1. C₉H₁₁BO₄ (P1̄, #2): r2SCAN+rVV10 2p orbital population per C atom (occupied states) 2.7, centroid of the occupied C 2p PDOS (E_VBM = 0) -5.04 eV, 1s orbital population per H atom (occupied states) 0.6, centroid of the occupied H 1s PDOS (E_VBM = 0) -5.46 eV, 2p orbital population per B atom (occupied states) 1.3, centroid of the occupied B 2p PDOS (E_VBM = 0) -5.00 eV